InCuMg2Se4 (I-42m, tetragonal) by DSH -> calculated band gap 2.6 eV
LaSi2NbO8 (I-4m2, tetragonal) by PBEsol -> bulk modulus 186 GPa
PtRuZrSc (I-4m2, tetragonal) by HSE06 -> volume 17 Å³ per atom
AlZn3 (I4/mmm, tetragonal) by HSE06 -> calculated band gap 0.0 eV
WAlN2 (P3m1) by PBEsol -> lowest optical phonon at the zone centre (negative if imaginary) 172.6 cm⁻¹
AgBS2 (C2/m) by PBEsol -> lowest optical phonon at the zone centre (negative if imaginary) 72.68 cm⁻¹
AgYPd2 (P4/mmm) by PET-OMat-S (machine-learned potential) (remark: without LO-TO splitting) -> highest zone-center phonon frequency 184 cm⁻¹
HgGa4As4Se (R3m) by HSE06 -> calculated smallest direct gap 0.937 eV
WTi (Imma, orthorhombic), on the lattice of TiV by r²SCAN -> density of states within about 0.2 eV of the Fermi level 1.048 states/eV per atom, mean Fermi velocity 3.880 10⁵ m/s, Drude plasma energy (mean over directions) 5.726 eV, resistivity times mean free path, ρλ (mean over directions) 7.042 10⁻¹⁶ Ω m²
ReLi3O4 (I-42m, tetragonal) by LDA -> volume 10 Å³ per atom
ScAg3Cl6 (R-3, rhombohedral) by PBEsol -> mean electronic relative permittivity 4.612, long-wavelength refractive index (mean over directions) 2.147, birefringence (extraordinary less ordinary index) -0.015
YKTe2 (P-3m1, trigonal) by PET-OMat-S (machine-learned potential) -> shear modulus (Hill average) 16.09 GPa, Young's modulus (Hill average) 40.22 GPa, elastic constant C11 49.87 GPa, elastic constant C12 15.51 GPa, elastic constant C13 15.04 GPa, elastic constant C33 50.54 GPa
cristobalite-type boron phosphate (I-4, tetragonal), at 8 GPa by HSE03 -> calculated smallest direct gap 10.28 eV
In3Ga2AlSb6 (P-4m2) by r²SCAN -> hole mass (harmonic mean over directions) 0.057 m_e
SrHgAsI (R-3m) by HSE06+D3(BJ) -> calculated smallest direct gap 0.198 eV
Fe2Co (Fd-3m) by r²SCAN (remark: doubtful) -> formation energy 0.2 eV per atom
PdRb2F5 (P4/mmm, tetragonal), at 5 GPa by PET-MAD-S 1.6 (machine-learned potential) -> lowest optical phonon at the zone centre (negative if imaginary) 78.12 cm⁻¹
PtSnZrSe6 (Cm, monoclinic) by HSE06+D3(BJ) -> calculated smallest direct gap 1.202 eV, hole mass (harmonic mean over directions) 0.345 m_e
Na6SrF8 (R-3, rhombohedral) by r²SCAN -> lowest optical phonon at the zone centre (negative if imaginary) 89.91 cm⁻¹, mean electronic relative permittivity 1.871, long-wavelength refractive index (mean over directions) 1.368, birefringence (extraordinary less ordinary index) 0.008
ordered Sn0.5Si0.5O2 (I-4, tetragonal), at 5 GPa by r²SCAN -> calculated band gap 3.5 eV
Hg3SbI3 (Pm, monoclinic) by r²SCAN -> formation energy -0.4 eV per atom
AlAgGeSe4 (I-4, tetragonal) by r²SCAN -> calculated smallest direct gap 1.953 eV
La4Mg3Ga (R-3m), at 3 GPa by HSE06 -> lowest optical phonon at the zone centre (negative if imaginary) 70.26 cm⁻¹
InCu2 (Cmcm, orthorhombic) by SOGGA11 -> volume 16 Å³ per atom